Computed values

C on O's site next to interstitial Na in α-quartz SiO2 (space group P3221) (charge 0, spin 1/2, about C1 symmetry, nucleus: Na with 4 O at 2.07 to 2.34 Å, part of the defect, 4.84 Å from the atom with the most spin) was studied in PBEsol on HSE06 geometries, where its quadrupole coupling eQVzz/h of ²³Na equals -6.72 MHz and its net spin on the atom (in its Voronoi cell) equals 0.000 electrons.